compound; symmetry; system; theory; remark; result
Ni4CuAg4; C2/m; -; PBEsol+DMFT; -; "largest lasting moment of a d shell in the paramagnet 0.371 μB; largest instantaneous moment of a d shell 1.014 μB; mass enhancement of the quasiparticles 2.411"
Pt3CoIr4Sr8; R3m; -; SevenNet-l3i5 (machine-learned potential); -; formation energy -0.36 eV/atom
Co8BC3; C2/m; -; r2SCAN; -; "density of states within about 0.4 eV of the Fermi level 0.755 states/eV per atom; spin polarisation near the Fermi level -53.78 %; largest spin moment on one atom 0.859 μB; Poisson's ratio (Hill average) 0.338; longitudinal speed of sound in a polycrystal 6.489 km/s; transverse speed of sound in a polycrystal 3.208 km/s"
Co2PtRh12; I4/m; -; r2SCAN; -; formation energy 0.01 eV/atom
Al3Ag7; Pmm2; (110) surface plane, 9.4 Å slab; LDA; doubtful: it includes the strain energy of another functional's geometry; surface energy 1.14 J/m2
Sc4GeTeSe2; P2/m; -; r2SCAN; -; density of states within about 0.4 eV of the Fermi level 0.424 states/eV per atom
RuCoSr3O6; R-3c; -; PBEsol; -; largest spin moment on one atom 2.597 μB
Ta2FeInO8; Cm; -; PBEsol; -; "onset of strong absorption (10 per μm) 2.236 eV; refractive index at 193 nm 1.940"
Ni2ScSb; P63/mmc; (11-20) surface plane, 10.5 Å slab; SG4; -; density of states within about 0.2 eV of the Fermi level 0.638 states/eV per atom
rock-salt MgSe; -; point defect Re_{Mg}, 1/16 substitution; r2SCAN; -; substitution energy 5.83 eV
ZnCaSbH; R3m; (11-20) surface plane, 6.4 Å slab; BLYP+D3(BJ); -; ionization energy 3.84 eV
MoW2Nb; Immm; (010) surface plane, 4.5 Å slab; r2SCAN; -; "mean distance to the nearest neighbour 2.615 Å; distance between the film's outermost nuclei 2.409 Å; shortest distance between two atoms 2.554 Å"
ZnCu2SiS3Se; Cm; (010) surface plane, 14.8 Å slab; HSE06; -; "mean distance to the nearest neighbour 2.210 Å; distance between the film's outermost nuclei 15.04 Å; shortest distance between two atoms 2.058 Å"
Ru4GeSi3; P4/mmm; (110) surface, 6.2 Å film; r2SCAN; -; surface energy 1.64 J/m2
CoMgK2H6; P-3m1; -; PET-OMat-S (machine-learned potential); -; formation energy -0.24 eV/atom
W2Ta2S7Se; Cm; two-dimensional (2D) nanosheet, number of layers: 1; MS1; doubtful; electron affinity 5.68 eV
Ti2NAs; P63/mmc; Pb substituting for Ti, 1 in 16; HSE06; -; density of states within about 0.4 eV of the Fermi level 0.319 states/eV per atom
La2Rh4ZnGa3; P-4m2; neutral Ga vacancy (4-fold site), 30-atom cell; HSE06; doubtful: the cell's symmetry or starting geometry may have kept it from a lower structure; density of states within about 0.4 eV of the Fermi level 0.364 states/eV per atom
RbLiRhF6; P312; -; r2SCAN+rVV10; -; formation energy -2.42 eV/atom
Au2CaBa; P4/mmm; point defect Sr_{Ca}, 1/8 substitution; LDA; doubtful: it includes the strain energy of another functional's geometry; substitution energy 0.17 eV
Ni2Pt2TiHf2As4; Pm; point defect Co_{Ni} (9-fold site), 1/6 substitution; r2SCAN; -; density of states within about 0.4 eV of the Fermi level 0.328 states/eV per atom
TiPd; -; (100) film, about 11 Å thick, with Ni for the outermost Pd; optB88-vdW; -; density of states within about 0.2 eV of the Fermi level 1.309 states/eV per atom
Pt3Mo8W; P2/m; point defect Pt_{Mo}[0] (site 4 of 5), 24-atom supercell; HSE06; -; density of states within about 0.4 eV of the Fermi level 0.614 states/eV per atom
Rh5Hf4Sc; P4/mmm; (101) surface plane, 12.6 Å slab; r2SCAN; -; work function 3.69 eV
Sn4Ag3AuBa2; P-4m2; point defect V_{Ba}[0], 30-atom supercell; r2SCAN+SOC; -; density of states within about 0.4 eV of the Fermi level 0.475 states/eV per atom
ZnAlPS; -; (11-20) film, about 13 Å thick (on the ordered crystal's own axes), with As for the outermost P; HSE06; -; ionization energy 6.33 eV
trirutile VTa2O6; -; -; LDA; not the ground state; largest spin moment on one atom 2.316 μB
SnCu4Au4; I4/m; (001) surface plane, 4.3 Å slab; PET-OMAD-S (machine-learned potential); -; surface energy 1.18 J/m2
Mn2CrSrF8; Cmmm; (100) surface plane, 10.5 Å slab; PBEsol; not the ground state; ionization energy 3.70 eV
hexagonal La2O2S; -; point defect As_{S}, +3% equibiaxial strain parallel to (0001), As doping level 25%; HSE06; -; "calculated widest gap near the Fermi level 1.891 eV; calculated gap between filled and empty levels 0.705 eV; net spin moment of the cell 1 μB; largest spin moment on one atom 0.348 μB"
ferroelectric NbLiO3; R3c; point defect Cd_{Nb}, 1/8 substitution; HSE06; -; "lattice constant a 5.161 Å; lattice constant c 14.11 Å; mean distance from the doped site to its 6 nearest neighbours 2.227 Å; change in volume per atom 3.040 %"
ZnSnO2; Pm; (010) surface plane, 11.9 Å slab; HSE03; -; ionization energy 4.62 eV